r2SCAN+rVV10 with HSE06 band edges gives ZnGeO3 (0001) [R-3] covered by Al (111) [Fm-3m] (remark: this method failed a lab check: a barrier's change between two metals on one substrate) an n-type SBH of 0.256 eV and a p-type SBH of 4.21 eV. r2SCAN+rVV10 gives BaAgP (0001) [P63/mmc] covered by ZrB2 (10-11) [P6/mmm] a shortest film–substrate distance of 2.92 Å and an interface dipole barrier of 2.31 eV.